r²SCAN+rVV10 predicts that trigonal Ga₂SnO₃ (P-3m1, #164) has a crystallographic density D_x of 5.23 g/cm3, a decomposition energy (negative if stable) of 351 meV/atom, an atomisation energy per atom of 4.45 eV per atom and a total density of states (TDOS) at E_F of 0.14 per eV per atom.